We ran PBEsol on TaP<sub>2</sub>SbO<sub>10</sub> (P4mm) and found that its E<sub>f</sub> is -1.6 eV per atom. When Ni<sub>2</sub>VSi (Pmm2) is calculated with PET-OMat-S (machine-learned potential), the E<sub>f</sub> is -0.3 eV per atom. We ran PBEsol on HfZrS<sub>4</sub> (P-4m2) and found that its E<sub>f</sub> is -1.4 eV per atom. When In5Ga3Se5S3 (Pm) is calculated with LDA (remark: doubtful: it includes the strain energy of another functional's geometry), the E<sub>f</sub> is -0.5 eV per atom.